First-principles data

crystal	space group	functional	result
monoclinic Sr8Sn2Se3S	#12	HSE06 hybrid DFT	theoretical Eg (direct) 0.85 eV; theoretical Eg (with SOC) 0.80 eV
hexagonal InGa3SeS3	#194	HSE06 hybrid DFT	theoretical Eg (direct) 2.58 eV; theoretical Eg (with SOC) 2.55 eV; mass per unit volume 3.92 g/cm^3; energy relative to competing phases 28 meV per atom
PbCl2-type EuF2	-	HSE06 hybrid DFT	theoretical Eg (direct) 3.16 eV
Fe2Cr3O12	Pbcn	r²SCAN+U+rVV10	theoretical Eg (direct) 2.29 eV